Calculated properties

formula & space group & system & theory & remark & result \\
\hline
CuNbO3 & C2/m & - & r²SCAN & - & shortest distance from O to its first shell of neighbours 1.790 Å; longest distance from O to its first shell of neighbours 2.057 Å \\
RaSrSTe & R3m & +2% uniaxial strain along [0001] & r²SCAN & - & mean transverse strain -0.605 % \\
Li3PTe4 & P-43m & - & PBEsol & - & bulk modulus 7 GPa \\
CoZn & Pm-3m & - & WC & - & density of states within about 0.2 eV of the Fermi level 1.477 states/eV per atom; mean Fermi velocity 2.076 10⁵ m/s; spin polarisation near the Fermi level -80.41 % \\
CaLaO6SrTa & Cm & - & SevenNet-0 (machine-learned potential) & - & energy of formation -3.13 eV/atom \\
LaPd2Sr & P4/mmm & - & WC & - & volume 24.3 Å³/atom \\
LiZrPtGa & F-43m & - & SCAN+rVV10 & doubtful & hole mass (harmonic mean over directions) 0.695 m_e \\
Ni2SrZn3 & P6/mmm & - & PBEsol & - & energy of formation -0.23 eV/atom \\
Ag5Sr & F-43m & under 1 GPa & r²SCAN+D3(BJ)+SOC & doubtful & density of states within about 0.2 eV of the Fermi level 0.483 states/eV per atom \\
CrMn2Ni & Fm-3m & ε_biax = +3.6% in the (001) plane & PBEsol+DMFT & - & largest lasting moment of a d shell in the paramagnet 2.039 μB; largest instantaneous moment of a d shell 2.769 μB \\
BaCdGa & P63/mmc & - & r²SCAN & without LO-TO splitting & top optical phonon 138 cm-1 \\
BiBrCa4STe & I-4m2 & - & r²SCAN+D3(BJ) & - & mean electronic relative permittivity 6.207; long-wavelength refractive index (mean over directions) 2.491 \\
ordered Mg0.5Cd0.5O & R3m & under 8 GPa & r²SCAN & - & lowest optical phonon at the zone centre (negative if imaginary) 68.69 cm⁻¹ \\
δ-Al3Ni2 & - & - & PBEsol & - & density of states within about 0.2 eV of the Fermi level 0.263 states/eV per atom \\
ordered AlAs0.75Sb0.25 & R3m & - & PBEsol & - & mean electron mass 0.32 m_e \\
Hf2GaN & P63/mmc & +0.5% uniaxial strain along [1-100] & HISS & - & volume 15.3 Å³/atom \\
Rb2Te5 & C2/m & - & PBEsol & - & volume 37.9 Å³/atom \\
IrKSe2 & R-3m & - & HLE17 & - & computed smallest direct gap 1.518 eV \\
ordered Sc0.5Al0.5N & Pmc21 & - & r²SCAN & doubtful: it includes the strain energy of another functional's geometry & energy of formation -1.74 eV/atom \\
Te6Ti2Zr & P-31m & - & LDA (VWN) & - & computed band gap 0.00 eV \\
Sb2TeZn & R3m & - & SevenNet-0+D3(BJ) (machine-learned potential) & without LO-TO splitting & top optical phonon 184 cm-1 \\
ordered Ga0.4Al0.6P & R3m & under 4 GPa & PBEsol & - & volume 19.5 Å³/atom \\
LiNaO3Sn & C2 & - & SevenNet-0 (machine-learned potential) & - & volume 14.0 Å³/atom \\
Bi2GdLaY2 & C2/m & - & r²SCAN & - & density of states within about 0.4 eV of the Fermi level 0.717 states/eV per atom; spin polarisation near the Fermi level 0.05 %; highest zone-centre vibration of the computed cell 142.9 cm⁻¹; largest spin moment on one atom 7.737 μB; energy of mixing from LaYBi and GdYBi in the I4/mmm structure 18.68 meV/atom \\
Ge3SSe2 & P-1 & - & r²SCAN+rVV10 & - & highest zone-centre vibration of the computed cell 301.2 cm⁻¹; energy of mixing from GeSe and GeS in the R-3m structure 1.100 meV/atom \\
AlLaPt & P4/nmm & - & MS-PBEl & doubtful: it includes the strain energy of another functional's geometry & energy of formation -1.06 eV/atom \\
HgNaSbSe4 & I-4 & keeping the NaHgSbS4 lattice & r²SCAN & - & mean distance to the nearest neighbour 2.556 Å; mean distance from the Se site to its 3 nearest neighbours 2.642 Å \\
sodium hydroselenide (NaHSe) & C2 & keeping the NaHS lattice & WC & - & computed smallest direct gap 2.631 eV \\
ordered Cd0.4Hg0.6S0.2Te0.8 & Cm & -1.6% uniaxial strain parallel to [010] & r²SCAN & - & volume 33.1 Å³/atom \\
LiHgBiF6 & P3 & -0.5% uniaxial strain along [0001] & PET-OMat-S (machine-learned potential) & - & volume 12.9 Å³/atom \\
In2NPt6 & Fm-3m & - & SOGGA & - & energy of formation 0.04 eV/atom \\
Li3NbV2Co3Al3 & Imm2 & - & PBEsol & - & bulk modulus 152 GPa \\